Simulation summary

| formula | space group | functional | result |
|---|---|---|---|
| HfGeO4 | I41/amd, no. 141 | r2SCAN+D3(BJ)-ATM | ⟨ε_∞⟩ 3.992; polarization-averaged long-wavelength refractive index 1.998; birefringence (n_e − n_o) 0.103 |
| ZnTa2O6 | C2, no. 5 | DFT (r2SCAN) | ⟨ε_∞⟩ 4.179; polarization-averaged long-wavelength refractive index 2.044 |